Calculated properties

r2SCAN run on Pt1 Rh3 Sr2 (No. 166) finished: resistivity times mean free path, ρλ (along c) = 12.96 10⁻¹⁶ Ω m²
r2SCAN run on Hg1 Na2 S4 Si1 (No. 121) finished: volume = 24.3 Å³ per atom